{"formula": "SiC (silicon carbide)", "sg": "P6_3mc", "case": "substitutional V on the Si site at the (6,2) double Shockley stacking fault on the (0001) plane, 4H polytype, Zhdanov stacking sequence running towards the silicon face, in the +1 charge state", "xc": "r2SCAN (VASP)", "Bader charge on V at the site closest to the fault plane [e]": 1.7, "distance from V on the site closest to the fault plane to its nearest C neighbor [Å]": 1.920, "off-center displacement of V at the site closest to the fault plane [Å]": 0.00, "Bader charge of V far from the fault [e]": 1.7, "shortest V–C bond length far from the fault [Å]": 1.922, "distance of the V atom from its ideal site in the bulk-like region far from the fault [Å]": 0.04}
{"formula": "gaseous Ge(OH)(OtBu)⁻", "case": "doublet, anion of: (tert-butoxo)(hydroxo)germanium", "xc": "ωB97X-D3(BJ)", "Hirshfeld partial charge on germanium [e]": -0.19, "Hirshfeld charge on the hydroxyl group [e]": -0.34, "net charge on the t-BuO group from Hirshfeld population analysis [e]": -0.47, "Hirshfeld ρs(Ge)": 0.80, "unpaired spin population on the hydroxyl ligand from Hirshfeld analysis": 0.08, "Hirshfeld spin on the OC(CH3)3 fragment": 0.12}
{"formula": "P at the (11-23)[1-100] symmetric tilt grain boundary of hcp Ru", "case": "one Ru atom replaced by solute per 0.83 nm² of GB, 0.6 Å from the boundary plane", "xc": "DFT-r2SCAN", "remark": "this method missed its lab check", "segregation energy ΔE_seg from a bulk Ru substitutional site (negative if bound) [eV]": -1.71}
{"formula": "β-silicon nitride", "case": "H interstitial defect (H_i), charge 0, spin 1/2, about C3h symmetry, nucleus: H with 3 N at 2.43 to 2.44 Å and 3 Si at 2.68 to 2.69 Å, part of the defect and with the most spin", "xc": "PBEsol on HSE06 geometries", "remark": "this charge is never the stable one", "¹H Fermi contact coupling [MHz]": 1251, "axial component b of the ¹H hyperfine tensor (with A∥ = a + 2b) [MHz]": 1.02, "∫(ρ↑ − ρ↓) dV over the atom's Voronoi cell [electrons]": 0.765}
{"formula": "extra Mg atom in OSG (SiCOH) with a CH3:Si ratio of 1:3", "case": "charge state +1, EF at midgap, averaged over the lowest-energy site of each cell", "xc": "DD-PBE0 on r2SCAN geometries", "remark": "not checked against measurements; the glass is a bond-switching model", "solution energy relative to a free Mg atom [eV]": -1.14}
{"formula": "amorphous Si2N2O with 1.7 NH2, 3.4 OH and 3.4 NH per nm²", "case": "reaction O-H* + Si3H8 → O-SiH(SiH3)2* + H2, 1.18 nm² cell", "xc": "rev-vdW-DF2//r2SCAN+rVV10", "remark": "r2SCAN+rVV10 missed its lab check on barriers; its edge-sharing tetrahedra may be unusually reactive; one patch of a glass that a learned potential made; the slab has a lower form", "energy barrier with respect to the adsorbed state [eV]": 1.41, "transition-state energy relative to the separated reactants [eV]": 0.89}
{"formula": "initially bare Si0.5Ge0.5(100), with buckled dimers (p(2×2)), after adsorbing 1.6 F per nm²", "case": "removal of one surface atom as SiF(g), cell area 1.23 nm²", "xc": "HSE06//r2SCAN+rVV10", "remark": "not checked against measurements; an upper bound; one random arrangement of the alloy", "removal energy of the most easily removed site found, with surface species providing any ligands [eV]": 4.71}
{"formula": "gas-phase DEA reaction WO2I + e⁻ → WOI + O⁻", "xc": "CCSD(T)//ωB97X-D3(BJ)", "remark": "not checked against measurements; some of this molecule's thresholds have a large triples correction", "thermochemical reaction threshold ΔE(0 K) [eV]": 5.72}